First-principles data

Q: What does MGGAC give for ordered Sr₀.₅Ca₀.₅I₂ (Cmmm)?
A: The computed E_g is 4.59 eV.